C₆H₁₆Cl₂CuN₈O₂S₂ in No. 14
functional: r²SCAN+rVV10
N 2p electron count per atom (filled states): 3.4
normalized first moment of the occupied N 2p projected density of states about the VBM: -6.37 eV
H 1s electron count per atom (filled states): 0.5
normalized first moment of the occupied H 1s projected density of states about the VBM: -6.72 eV
S 3p electron count per atom (filled states): 4.3
normalized first moment of the occupied S 3p projected density of states about the VBM: -2.32 eV

EuTiF₆ in No. 225
functional: r²SCAN
Eu 5d electron count per atom (filled states): 0.6
normalized first moment of the occupied Eu 5d projected density of states about the VBM: -6.94 eV
Eu 4f electron count per atom (filled states): 6.7
normalized first moment of the occupied Eu 4f projected density of states about the VBM: -0.07 eV
Ti 3d electron count per atom (filled states): 1.8
normalized first moment of the occupied Ti 3d projected density of states about the VBM: -7.14 eV

ordered TlIn₀.₅Ga₀.₅Br₂ in No. 10
functional: r²SCAN+rVV10
Tl 6s electron count per atom (filled states): 1.9
normalized first moment of the occupied Tl 6s projected density of states about the VBM: -4.75 eV
Tl 6p electron count per atom (filled states): 0.8
In 5s electron count per atom (filled states): 1.9
normalized first moment of the occupied In 5s projected density of states about the VBM: -2.84 eV
In 5p electron count per atom (filled states): 0.9

Ca3Cu2Zn2Si4 in Immm
functional: r²SCAN
Cu 3d electron count per atom (filled states): 9.7
occupied Cu 3d band centre relative to E_F: -3.43 eV
Zn 3d electron count per atom (filled states): 9.9
occupied Zn 3d band centre relative to E_F: -7.63 eV
Si 3p electron count per atom (filled states): 3.8
occupied Si 3p band centre relative to E_F: -2.70 eV